First-principles data

Q: What does DFT-r2SCAN give for InMn₂Rh₃ (P4/mmm)?
A: The reflectance at 589 nm is 53.47 %, the extinction coefficient at 589 nm is 3.085, the refractive index at 193 nm is 1.208 and the extinction coefficient at 193 nm is 1.765.

Task: estimate the DFT-r2SCAN result for CdCu₃O₄ (Pm3̄n).
Answer: reflectance at 589 nm 25.12 %, refractive index at 589 nm 1.772, extinction coefficient at 589 nm 1.335, refractive index at 193 nm 1.378 and extinction coefficient at 193 nm 1.463

Task: estimate the DFT-r2SCAN result for NbCo3Al2 (P4/mmm).
Answer: reflectance at 589 nm 53.18 %, refractive index at 589 nm 3.321, extinction coefficient at 589 nm 3.115, refractive index at 193 nm 1.702 and extinction coefficient at 193 nm 2.316

Q: What does DFT-PBEsol give for Cd3ZnS3Te (Amm2)?
A: The reflectance at 589 nm is 32.57 %, the refractive index at 589 nm is 3.526, the extinction coefficient at 589 nm is 0.659, the refractive index at 193 nm is 1.339 and the extinction coefficient at 193 nm is 2.061.

Q: What does DFT-r2SCAN give for WCoCu (I4mm) (on the lattice of WRuCu)?
A: The reflectance at 589 nm is 59.11 %, the refractive index at 589 nm is 4.360, the refractive index at 193 nm is 1.251 and the extinction coefficient at 193 nm is 2.309.

Q: What does GW (G₀W₀@HSE06) give for 2H-SrNiO₃ (at 9 GPa)?
A: The reflectance at 589 nm is 17.21 %, the refractive index at 589 nm is 2.418, the extinction coefficient at 589 nm is 0.000, the refractive index at 193 nm is 1.316 and the extinction coefficient at 193 nm is 1.513.

Q: What does r²SCAN+rVV10 give for rhombohedral graphite (C) (+1% uniaxial strain along [11-20], other dimensions held)?
A: The reflectance at 589 nm is 27.40 %, the refractive index at 589 nm is 2.526, the extinction coefficient at 589 nm is 1.218, the refractive index at 193 nm is 0.849 and the extinction coefficient at 193 nm is 0.597.
Experiment gives unstrained C (diamond, Fd-3m) a refractive index of 2.42 (at 514.5 nm).

Q: What does mBJ give for TaAs₂ (C2/m) (+2.25% shear strain between [010] and [001])?
A: The reflectance at 589 nm is 48.02 %, the refractive index at 589 nm is 4.790, the extinction coefficient at 589 nm is 1.826, the refractive index at 193 nm is 1.740 and the extinction coefficient at 193 nm is 2.788.

Q: What does DFT-r2SCAN give for La₃NiAl₃Ge₂ (P6̄2m)?
A: The reflectance at 589 nm is 55.01 %, the refractive index at 589 nm is 3.865, the extinction coefficient at 589 nm is 3.271, the refractive index at 193 nm is 1.309 and the extinction coefficient at 193 nm is 2.242.

Task: estimate the DFT-r2SCAN result for Ag₃GeS₄ (Pmn2₁).
Answer: reflectance at 589 nm 12.99 %, refractive index at 589 nm 2.109, extinction coefficient at 589 nm 0.169, refractive index at 193 nm 2.265 and extinction coefficient at 193 nm 1.358

Task: estimate the EV93 result for antiperovskite Sr₃SnO.
Answer: reflectance at 589 nm 35.52 %, refractive index at 589 nm 3.223, extinction coefficient at 589 nm 1.469, refractive index at 193 nm 0.808 and extinction coefficient at 193 nm 1.339

Task: estimate the DFT-PBEsol result for Ta₂NbVC₃ (Cm).
Answer: reflectance at 589 nm 53.25 %, refractive index at 589 nm 3.828, extinction coefficient at 589 nm 3.073, refractive index at 193 nm 2.041 and extinction coefficient at 193 nm 2.339

Q: What does DFT (LDA) give for TiNi₃ (Pmmn)?
A: The reflectance at 589 nm is 59.60 %, the refractive index at 589 nm is 4.362, the extinction coefficient at 589 nm is 3.800, the refractive index at 193 nm is 0.910 and the extinction coefficient at 193 nm is 1.883.

Q: What does DFT-PBEsol give for Ca₃In₃Sn₂VO₁₄ (P321)?
A: The reflectance at 589 nm is 18.13 %, the refractive index at 193 nm is 1.751, the extinction coefficient at 193 nm is 0.730 and the onset of strong absorption (10 per μm) is 2.555 eV.

Q: What does DFT-PBEsol give for Pd2InSn (Pmmm)?
A: The reflectance at 589 nm is 64.10 %, the refractive index at 589 nm is 2.241, the extinction coefficient at 589 nm is 3.803, the refractive index at 193 nm is 1.081 and the extinction coefficient at 193 nm is 2.058.

Task: estimate the DFT-PBEsol result for Pt₄NiCu₅ (P4/mmm) (-1% biaxial strain in the (001) plane).
Answer: reflectance at 589 nm 64.69 %, refractive index at 589 nm 2.181, extinction coefficient at 589 nm 3.819, refractive index at 193 nm 1.389 and extinction coefficient at 193 nm 1.658